DFT results

According to PBE0, Al1 K1 S2 (space group C2) has a computed band gap of 5.11 eV.
At the HSE06 hybrid DFT level, Cs4 Cu4 Se1 Te3 (space group Cm) shows a computed band gap of 2.59 eV.